CoNi in P4/nmm / SCAN / computed band-gap energy 0.0 eV
Ru2NiAl3 in P4/mmm, +0.8% uniaxial strain along [001] / LAK / computed band-gap energy 0.0 eV
alpha-BiFeO₃, [11̄00], [0001] shear strain component = +2.25% / DFT-PBEsol / computed band-gap energy 0.8 eV
double perovskite Sr₂CuWO₆ / optB88-vdW / computed band-gap energy 0.0 eV
Ge₂ZrF₈ in C2/m / DFT-HSE06 / computed band-gap energy 5.5 eV
Hf6N6TeS2 in P-31m / HSEsol / computed band-gap energy 1.3 eV
HfSiGe₂O₈ in C2/m / DFT-HSE06 / computed band-gap energy 4.4 eV
C₈H₆N₂O₂S₄ in P1̄ / TASK / computed band-gap energy 1.6 eV
RbUO₃Cl in P2₁/m, uniaxial [100] strain of +3% / PBEsol+SOC / computed band-gap energy 1.4 eV
InPd₆Te in P4/mmm, uniaxial [110] strain of +2% / DFT-r2SCAN / computed band-gap energy 0.0 eV
NaBrF₂ in R3̄m / rMS-RPBEl / computed band-gap energy 2.5 eV
C₂₀H₁₇N₃O₃ in P1, P = 1 GPa / HSE06+D3(BJ) / computed band-gap energy 4.0 eV